Computed values

r2SCAN run on tetragonal AlFe₆Ge in P4/mmm, no. 123 finished: density ρ = 7.45 g/cm3, decomposition energy ΔEd (compound minus competing phases) = 32 meV per atom, E_coh = 4.53 eV atom⁻¹, density of states at the Fermi energy = 0.55 per eV per atom
r2SCAN run on monoclinic SnGa₄O₈ in C2/m, no. 12 finished: volume per atom = 11.6 Å3/atom
HSE06 run on GaGeO3 in P-31m, carriers: holes finished: smallest eigenvalue of the HSE06 hole effective mass tensor = 0.43 m_e, largest eigenvalue of the HSE06 hole effective mass tensor = 1.76 m_e, assured HSE06 hole DOS effective mass = 1.73 m_e, hole Fermi surface complexity factor (HSE06) = 2.9, assured Nv*K* for holes (HSE06) = 2.8, HSE06 minimum direct VB1–VB2 splitting near the VBM = 1.02 eV
r2SCAN run on Al2TeO6 in P42/mnm finished: bulk modulus B0 = 228 GPa